cubic zirconium mononitride (Fm-3m), uniaxial tension along [111] superimposed on a constant hydrostatic pressure of 4 GPa, other stress components relaxed, stress and strain relative to the hydrostatic state
functional: r²SCAN
remark: past the first instability in r2SCAN
min. Zr-N distance at max. stress (neighbors defined at zero strain): 2.58 Å
d_max(Zr–N) at peak stress over pairs that are neighbors at zero strain: 2.58 Å

a shorted capacitor of tetragonal (P42/nmc) HfO2 (100) between O-ended IrO2(100) electrodes, 8 cation planes thick, clamped to the polar phase's lattice, pseudocubic indices, fourfold axis in the plane along the polar phase's long axis, rutile IrO2 strained to fit the film, abrupt single-domain model
functional: LDA on r2SCAN+rVV10 geometries
remark: not checked against measurements; the electrode is strained by up to 5.1%; the film didn't stay uniform, so its phase and any polarization are only the starting ones; an electrode reconstructed; the reference film became distorted at an interface
energy difference ΔE with respect to the equivalent polar-film capacitor: -11 meV per formula unit

anatase titania, substitutional Mg impurity at the Ti site (Mg_Ti), μ_tot(q = +2) = 2 μB, μ_tot(q = +1) = 1 μB
functional: HISS
remark: the same atoms are lower as another defect; such values missed their lab check
effective vibrational energy ħΩ of the charge +2 state along the +2/+1 configuration coordinate: 43 meV
Franck–Condon relaxation energy in charge state +1 after a vertical transition from charge state +2: 1.65 eV
dimensionless Huang–Rhys coupling constant S for the defect relaxing in charge state +1 from its charge +2 geometry: 31
effective vibrational energy ħΩ of the charge +1 state along the +2/+1 configuration coordinate: 49 meV
FWHM at 0 K of the luminescence from electron capture by a centre of charge +2: 0.68 eV

Al(CH3)2Cl(ads) → Al(CH3)2(ads) + Cl(ads) on Al3Ti(110) (Al termination, Al precoverage 17.1 nm⁻²), supercell area of 1.4 nm²
functional: optB88-vdW//rev-vdW-DF2
remark: the same calculation in rev-vdW-DF2 missed its lab check on clean surfaces' barriers
forward activation barrier from the adsorbed reactant: 0.42 eV
E_TS relative to the gas-phase reactant: -0.61 eV

gaseous ZrH3F
functional: ωB97X-D3(BJ)
dipole moment μ: 0.60 D

Ge(001)-(2×1) with all other surface sites capped by H, reaction Cl* + H* → HCl(g) (recombinative desorption) at facing atoms of two dimer rows (Ge-Cl and Sn-H), 2.56 nm² supercell
functional: rev-vdW-DF2//r2SCAN+rVV10
remark: not checked against measurements
reaction energy including product desorption: 1.88 eV
pre-desorption reaction energy (to adsorbed products): 1.68 eV
desorption energy of the gas-phase product: 0.20 eV

cubic Os-Al compound OsAl (Pm-3m), freestanding (110) thin film (t = 4.03 nm), 19-atomic-layer-thick film
functional: PBEsol on rescaled r2SCAN geometries
remark: not checked against measurements
excess energy with respect to bulk at 0 K: 0.113 eV per atom
excess energy per unit nominal surface area at 0 K: 2.70 J/m^2

3R-molybdenum disulphide (R3m), substitutional Si impurity at the Mo site (Si_Mo)
functional: HSE
trap level E_t − E_v (0/-): 0.19 eV

ordered Hf0.5Zr0.5O2 (Pc), Y-W pair (Y_Zr–W_Hf), polar orthorhombic phase, Hf and Zr in alternate (001) planes, charge -1, spin 1, about C1 symmetry, nucleus: Hf with 7 O at 2.03 to 2.26 Å, 3.48 Å from the atom with the most spin
functional: HSE
Voronoi spin population of the atom: 0.003 electrons
d-orbital spin population in the atom's PAW sphere: 0.002 electrons

reactant complex of the gas-phase abstraction MoH2(EtCp)2 + CH3 → MoH2(cyclo[C(CH2CH2)CHCHCHCH])(EtCp) + CH4, spin-1/2 state
functional: PW6B95-D3(BJ)//ωB97X-D3(BJ)
remark: not checked against measurements
relative enthalpy ΔH at 298 K (isolated reactants taken as zero): -2.8 kJ mol⁻¹

amorphous InGaZnO_x (In/Ga/Zn molar ratio 3/2/1), O atom (neighbours In at 2.03 Å (which has 4 O), Ga at 2.12 Å (4 O), In at 2.15 Å (6 O), In at 2.28 Å (5 O); 2.33 Å from the defect) at an O vacancy holding one H (charge +1; as H on metal; the missing O was bonded to 1 In, 1 Ga and 1 Zn; nearest metals Ga at 1.8 Å, Zn at 1.9 Å, In at 2.3 Å, Ga at 3.2 Å and Ga at 3.5 Å)
functional: HSE06 ΔSCF on r2SCAN geometries
remark: not checked against measurements; a learned potential made the glass; without the cell's charged background, about 0.2 eV higher per unit of positive charge
E_B(O 1s) − ⟨E_B(O 1s, defect-free film)⟩: 0.63 eV

beta-Si3N4 (P63/m), C on N's site, 2c (on the threefold axis) N site, charge +1, C relaxed off the site, no free-carrier scattering, 1e20 defects/cm³, averaged over directions
functional: HSE06 (partly with r2SCAN force constants) + T-matrix and Boltzmann transport
remark: the same calculation in r2SCAN missed its lab check on dopants that give free carriers; the defect's scattering is probably a little low; this method makes the pure crystal's conductivity far too high
phonon thermal conductivity at room temperature with defect-induced force-constant changes but no mass difference: 140 W/(m K)